- rhombohedral Sc2CI2 (R-3m): r2SCAN+D4 density 5.05 g/cm³, energy above competing phases 33 meV/atom
- tetragonal Cd9Pd2Sr (I41/amd): r²SCAN density 8.42 g/cm³, energy above competing phases -8 meV/atom, cohesive energy 1.95 eV/atom, states at Fermi level 0.52 per eV per atom
- triclinic AsTeS2 (P1): r2SCAN+rVV10 density 3.81 g/cm³, energy above competing phases 63 meV/atom, cohesive energy 2.97 eV/atom
- triclinic V3O10As (P-1): r2SCAN+U density 3.26 g/cm³, energy above competing phases 54 meV/atom
- X1-lutetium monosilicate: r²SCAN density 7.83 g/cm³, energy above competing phases 19 meV/atom, cohesive energy 7.04 eV/atom; vs lab value: Lu2SiO5 (C2/c): density 7.4 g/cm³
- monoclinic TaNdSr2O6 (P21/c): r²SCAN density 6.70 g/cm³, energy above competing phases -7 meV/atom
- orthorhombic Ti6C4As (Cmcm): r²SCAN density 5.21 g/cm³, energy above competing phases -24 meV/atom, cohesive energy 6.61 eV/atom, states at Fermi level 0.22 per eV per atom
- orthorhombic MoNb3Se2S6 (Imm2): rev-vdW-DF2 density 5.21 g/cm³, energy above competing phases 32 meV/atom, states at Fermi level 0.67 per eV per atom
- orthorhombic Ca2BiO6As (Cmc21): r²SCAN density 5.20 g/cm³, energy above competing phases -28 meV/atom, cohesive energy 4.92 eV/atom
- rhombohedral Al2CaAs2 (R-3m): r²SCAN density 3.48 g/cm³, energy above competing phases 34 meV/atom, cohesive energy 3.83 eV/atom
- tetragonal MnCuRbS2 (I-4m2): r²SCAN density 4.15 g/cm³, energy above competing phases -14 meV/atom, cohesive energy 3.80 eV/atom
- cubic yttrium(III) fluoride (YF3) (Pm-3m): r²SCAN density 2.94 g/cm³, energy above competing phases 111 meV/atom, cohesive energy 6.06 eV/atom; vs lab value: YF3 (Pnma): cohesive energy 6.14 eV per atom (heats of formation); YF3 (orthorhombic YF3 type, Pnma): density 5.069 g/cm³ (X-ray density, X-ray diffraction)
- rhombohedral Au6Sr2Ge3 (R-3c): r²SCAN density 11.24 g/cm³, energy above competing phases 71 meV/atom, cohesive energy 3.67 eV/atom, states at Fermi level 0.34 per eV per atom
- tetragonal AlBa2Ge2 (P42/mmc): r²SCAN density 5.10 g/cm³, energy above competing phases 366 meV/atom, cohesive energy 3.35 eV/atom, states at Fermi level 0.46 per eV per atom
- orthorhombic CuNi2Ca2 (Immm): r2SCAN+rVV10 density 4.83 g/cm³, energy above competing phases 17 meV/atom, cohesive energy 3.76 eV/atom, states at Fermi level 0.45 per eV per atom
- hexagonal TlZnLa (P63/mmc): r²SCAN density 8.62 g/cm³, energy above competing phases 45 meV/atom, cohesive energy 2.95 eV/atom, states at Fermi level 0.42 per eV per atom